Q: What does r2SCAN+rVV10 give for monoclinic TaS3 (space group P21/m)?
A: The Ta 5d orbital occupancy per atom is 3.7, the S 3p orbital occupancy per atom is 4.3 and the barycentre of the filled part of the S 3p band referenced to the Fermi energy is -4.37 eV.

Task: estimate the r2SCAN meta-GGA result for Ta6Fe5Ni (space group Immm, no. 71).
Answer: Ta 5d orbital occupancy per atom 4.0, barycentre of the filled part of the Ta 5d band referenced to the Fermi energy -2.79 eV, Fe 3d orbital occupancy per atom 6.8, barycentre of the filled part of the Fe 3d band referenced to the Fermi energy -2.21 eV, Ni 3d orbital occupancy per atom 8.7 and barycentre of the filled part of the Ni 3d band referenced to the Fermi energy -2.62 eV